First-principles data

rutile tin dioxide (P42/mnm), bromine in an interstitial position, in the lowest form on its migration path by r2SCAN (remark: a rival form or path lies close; not checked against measurements) -> minimum principal component of the elastic dipole tensor, charge state +1, Fermi level at the valence band maximum (positive for expansion) 14.0 eV, elastic dipole tensor, middle principal component, q = +1, E_F at VBM, positive if the defect expands the lattice 30.9 eV, maximum eigenvalue of the elastic dipole tensor P_ij for q = +1 and E_F = E_VBM (positive = expansive) 39.5 eV